RPBE//rev-vdW-DF2 gives Ru(chd) adsorbed on Ru(10-15) precovered with 13.3 O per nm² (1.35 nm² cell, chd: 1,3-cyclohexadiene) (remark: the same calculation in rev-vdW-DF2 missed its lab check on clean surfaces; the layer rearranges into a higher form than its reference, and a lower one may exist; the search may have missed a lower arrangement of the layer; it binds differently on the clean surface) a weakening of adsorption relative to the clean surface (positive if weaker) of 1.43 eV.